First-principles data

In3Al2GaP3As3 [Cm], (010) surface, 6.1 Å film / PET-OMAD-S (machine-learned potential) / specific surface energy 0.77 J m⁻²
PbGeSSe [#31], (100) face, t_film = 8.1 Å / LDA (remark: doubtful: it includes the strain energy of another functional's geometry) / specific surface energy 0.39 J m⁻²
S [#221], (11-20) face, t_film = 12.5 Å / PET-OMAD-S (machine-learned potential) / specific surface energy 0.28 J m⁻²
scrutinyite (PbO2), (100) face, t_film = 5.1 Å / PBEsol / specific surface energy 1.08 J m⁻²
ZrSiC2 [#186], (10-10) face, t_film = 14.6 Å / MACE-MPA-0 (machine-learned potential) (remark: doubtful: the cells may differ in a second way, such as a distortion that only some of them made, so their differences needn't come from the stated change) / specific surface energy 0.66 J m⁻²
Al2GaB3N3P3 [P31m], (10-10) surface, 9.6 Å film / CHGNet 0.3.0 (machine-learned potential) / specific surface energy 0.52 J m⁻²
rock-salt ScN [Fm-3m], (001) surface, 15.8 Å film / LAK (remark: doubtful: it includes the strain energy of another functional's geometry) / specific surface energy 1.28 J m⁻²
ordered Zr0.5Ti0.5O2 [#13], (001) face, t_film = 10.2 Å / PBEsol / specific surface energy 1.09 J m⁻²
ZrSiS [#129], (100) face, t_film = 7.0 Å / PBE (remark: doubtful: it includes the strain energy of another functional's geometry) / specific surface energy 1.49 J m⁻²
Hf3Zr2 [C2/m], (001) surface, 7.2 Å film / PBE / specific surface energy 1.71 J m⁻²
Ni2Fe [#47], (110) face, t_film = 4.0 Å / PBEsol / specific surface energy 2.32 J m⁻²
InAl3As4 [Cm], (010) surface, 4.1 Å film / PET-OMat-S+D3(BJ) (machine-learned potential) / specific surface energy 0.73 J m⁻²
ZnMgSSe [#156], (11-20) face, t_film = 12.1 Å / LDA (remark: doubtful: it includes the strain energy of another functional's geometry) / specific surface energy 0.44 J m⁻²
Te [#221], (001) face, t_film = 9.6 Å / PET-OMAD-S (machine-learned potential) / specific surface energy 0.09 J m⁻²
ScAlN2 [R-3m], (10-10) surface, 3.5 Å film / LDA / specific surface energy 2.53 J m⁻²
Si5CGe4 [#160], (11-20) face, t_film = 3.8 Å / PBEsol / specific surface energy 0.74 J m⁻²
β-SrSi2, (110) face, t_film = 4.7 Å / MACE-MPA-0 (machine-learned potential) / specific surface energy 0.69 J m⁻²
W4Re [R-3m], (0001) surface, 13.6 Å film / EAM (force field) / specific surface energy 3.05 J m⁻²
PbHf2Si [#31], (100) face, t_film = 7.9 Å / PBEsol (remark: doubtful: it includes the strain energy of another functional's geometry) / specific surface energy 1.46 J m⁻²
D023 Al3Hf [#139], (100) face, t_film = 8.0 Å / MACE-MPA-0 (machine-learned potential) / specific surface energy 1.62 J m⁻²
ordered Mg0.25Zn0.75O [#38], (010) face, t_film = 4.0 Å / rigid-ion Morse (force field) / specific surface energy 3.05 J m⁻²
AlFeCo2 [#123], (110) face, t_film = 6.1 Å / MACE-MPA-0 (machine-learned potential) / specific surface energy 2.12 J m⁻²
L12 Au3Ni, (111) face, t_film = 4.6 Å / PBEsol / specific surface energy 1.17 J m⁻²
wurtzite BP [P63mc], (10-10) surface, 8.3 Å film / r²SCAN (remark: doubtful: it includes the strain energy of another functional's geometry) / specific surface energy 1.58 J m⁻²
Al2CS [#166], (11-20) face, t_film = 6.4 Å / PBEsol (remark: doubtful: it includes the strain energy of another functional's geometry) / specific surface energy 1.65 J m⁻²
Te8Se [#5], (100) face, t_film = 3.7 Å / LDA (remark: doubtful: it includes the strain energy of another functional's geometry) / specific surface energy 0.26 J m⁻²
W2TaN3 [#190], (10-10) face, t_film = 8.7 Å / PBEsol (remark: doubtful: it includes the strain energy of another functional's geometry) / specific surface energy 2.49 J m⁻²
GaInPSb [#160], (11-20) face, t_film = 6.3 Å / SevenNet-l3i5 (machine-learned potential) / specific surface energy 0.30 J m⁻²
Ni2Ge [#194], (10-10) face, t_film = 3.5 Å / PET-OMat-S (machine-learned potential) / specific surface energy 1.52 J m⁻²
rutile GeO2 [P42/mnm], (110) surface, 9.4 Å film / PBE (remark: doubtful: it includes the strain energy of another functional's geometry) / specific surface energy 0.93 J m⁻²
MgC2 [I4/mmm], (001) surface, 11.2 Å film / r²SCAN / specific surface energy 1.09 J m⁻²
KHS [#11], (010) face, t_film = 7.3 Å / PBEsol / specific surface energy 0.23 J m⁻²